NiTi2O5 (space group Cmcm)
functional: r2SCAN+U with the gap of HSE06, with independent particles
film's extinction coefficient k at 193 nm: 1.09
film's refractive index n at 193 nm: 2.19

Ga7GeO12 (space group R-3)
functional: DFT (r2SCAN)
density: 6.12 g/cm³
energy above competing phases: 169 meV/atom
cohesive energy: 4.75 eV/atom
states at Fermi level: 0.05 per eV per atom

Zr3Zn (space group Pm-3m)
functional: r2SCAN+rVV10
energy of formation: -0.13 eV/atom

Ni2CdIn (space group Fm-3m), spin-orbit: if heavy
functional: r2SCAN with the coupling to phonons
Sommerfeld coefficient γ in r2SCAN, with any correction for spin-orbit coupling: 6.31 mJ/(mol K²)

Li4Cu2NbVS8 (space group P-4m2), temperature: 300
functional: Boltzmann equation in the hybrid HSE06
mean lattice thermal conductivity at 300 K by the Boltzmann equation in HSE06: 3.94 W/(m K)
lattice thermal conductivity in HSE06 at 300 K in the worst direction: 2.37 W/(m K)
ratio of the lattice thermal conductivity in HSE06 at 300 K in the best direction to that in the worst: 3
mean width of the phonons, as a share of their frequency, in HSE06 at 300 K: 4.1 %
share of the lattice thermal conductivity that is tunnelling between modes at 300 K by the Boltzmann equation in HSE06: 3.26 %

Sn6Ge7Te10S3 (space group R3), temperature: 300
functional: Boltzmann equation in r2SCAN+rVV10
mean lattice thermal conductivity at 300 K by the Boltzmann equation in r2SCAN: 1.11 W/(m K)
lattice thermal conductivity in its worst direction at 300 K by the Boltzmann equation in r2SCAN: 0.75 W/(m K)
ratio of the best direction's lattice thermal conductivity to the worst's at 300 K by the Boltzmann equation in r2SCAN: 1.74
mean width of the phonons, as a share of their frequency, at 300 K by the Boltzmann equation in r2SCAN: 3.40 %

NaAg3Zn2Si2Se8 (space group P-4), donors: 10, acceptors: 10, bias: 0.3
functional: HSE06 with spin-orbit coupling
theoretical excess of its least direct gap over that gap: 0.01 eV
density-of-states mass of the n side's electrons: 0.20 mₑ

Fe2IrB (space group I-4)
functional: DFT (r2SCAN)
shear modulus: 88 GPa
Young's modulus: 234 GPa